Ba6PN2 (C2/m) was studied in r²SCAN+rVV10, where its C46 equals 4.7 GPa.

TlV5S8 (Cm) was studied in DFT (r2SCAN), where its shortest V–S bond length equals 2.29 Å and its shortest Tl–S bond length equals 3.23 Å.

YPd2Ga (Pnma) was studied in DFT (r2SCAN), where its formation energy from the elements equals -0.92 eV atom⁻¹.

Within r²SCAN+rVV10 shifted to the HSE06 gap, RbBiBe2Cl8 (R-3) is found to have a photon energy at which the direct absorption coefficient reaches 1 μm⁻¹ of 4.59 eV, a computed energy difference ΔE (absorption onset minus band gap) of 0.05 eV, a photon energy at which the direct absorption coefficient reaches 10 μm⁻¹ of 4.63 eV, a 589 nm absorption coefficient due to k-conserving transitions of 0.00 per μm and a photovoltaic efficiency limit of a 0.5 μm film from direct optical transitions of 0.0 %.